Calculated properties

NbTa11 (Cmmm, orthorhombic), (010) slab, 13.9 Å thick film / SevenNet-l3i5 (machine-learned potential) / γ_surf: 1.89 J/m^2
Sc2Ta3C4 (C2/m), (001) surface, 20.6 Å film / DFT (r2SCAN) / average nearest-neighbor distance: 2.175 Å / slab thickness d between the centres of the outermost atoms: 19.08 Å / shortest nearest-neighbor distance: 2.118 Å